With WC, we obtain for trigonal tellurium ((0001)-plane biaxial strain: -1%) (remark: doubtful: the gap is so narrow that the bands may be crossed or inverted) a theoretical smallest direct gap of 0.101 eV. When unstrained Te (P3121) is measured, the band gap is 0.33 eV (298 K).
Calculations on elpasolite Rb2NaAlF6 in Fm-3m with DFT-HSE06 yield a theoretical smallest direct gap of 9.337 eV.
With DFT (LDA), we obtain for ordered In0.25Ga0.75S in P3m1 a theoretical smallest direct gap of 1.298 eV.
With optB88-vdW, we obtain for an atomically thin sheet of Sb2S3 (diantimony trisulfide) (-0.75% in-plane biaxial strain) a theoretical smallest direct gap of 1.359 eV.
With HSE06@PBE, we obtain for a sheet of ZnGeCl6 a theoretical smallest direct gap of 4.054 eV.
Calculations on BC2N in P2221 ((010)-plane biaxial strain: -2.4%) with GW (G0W0@PBEsol) yield a theoretical smallest direct gap of 3.534 eV.
Calculations on CdMg4O5 in I-4m2 (+1.6% biaxial strain in the (001) plane, other dimensions held) with B3LYP yield a theoretical smallest direct gap of 3.675 eV.
With DFT-PBE, we obtain for orthorhombic iron diselenide (biaxially strained by +2% in the (010) plane, cell otherwise fixed) a theoretical smallest direct gap of 0.763 eV.